{"compound": "Sr2TiNbO6", "space_group": "P4/mmm", "system": "+3% biaxial strain in the (001) plane, other dimensions held", "method": "DFT-PBE", "average nearest-neighbor distance ⟨dNN⟩ [Å]": 2.183, "shortest Nb nearest-neighbour distance [Å]": 2.006, "maximum first-shell bond length around niobium [Å]": 2.064}
{"compound": "MoMn", "space_group": "Cmmm, #65", "system": "uniaxial strain ε = +1% along [100]", "method": "DFT (LDA)", "atomic volume [Å3/atom]": 12.8}
{"compound": "La2ScAlO6", "space_group": "P4/mmm", "method": "MACE-MPA-0 (machine-learned potential)", "shear modulus (VRH average) [GPa]": 102.6, "polycrystalline Young's modulus (Hill) [GPa]": 257.9, "elastic stiffness constant C11 [GPa]": 318.9, "elastic stiffness constant C12 [GPa]": 120.4, "elastic stiffness constant C13 [GPa]": 98.63, "elastic stiffness constant C33 [GPa]": 316.6}
{"compound": "WMoO6", "space_group": "P4mm, #99", "system": "+0.75% biaxial strain parallel to (001)", "method": "DFT-PBE", "atomic volume [Å3/atom]": 14.5}
{"compound": "PbSi2N4", "space_group": "P21/m, #11", "method": "PET-OMAD-S (machine-learned potential)", "atomic volume [Å3/atom]": 13.0}
{"compound": "Hf", "space_group": "Fm-3m", "method": "DFT-PBE", "K0 [GPa]": 103, "experiment": "Hf (hcp, P63/mmc): bulk modulus 109 GPa (polycrystal, 298 K)"}
{"compound": "ZrTi2VSi4", "space_group": "Pmm2, #25", "method": "DFT-PBE", "atomic volume [Å3/atom]": 15.6}
{"compound": "MgZnGe2O6", "space_group": "C2/c", "method": "DFT-r2SCAN", "ΔHf [eV per atom]": -2.08}
{"compound": "Ge4N4SO", "space_group": "Cm", "method": "SCAN", "reciprocal of the direction-averaged inverse hole effective mass [m_e]": 2.078}
{"compound": "ScTaH2", "space_group": "Pmmm, #47", "system": "+1.5% biaxial strain parallel to (001)", "method": "PET-OMat-S (machine-learned potential)", "E_strained − E_unstrained [meV per atom]": 2.516, "average in-plane stress (tensile positive) [GPa]": 2.313}
{"compound": "cubic potassium cadmium fluoride", "space_group": "Pm-3m, #221", "system": "6 GPa", "method": "DFT (LDA)", "electron band mass [m_e]": 0.45}
{"compound": "Ni4GeSi3", "space_group": "P21, #4", "system": "2 GPa", "method": "DFT-PBE", "N(E) within ~0.4 eV of EF [states/eV per atom]": 0.308}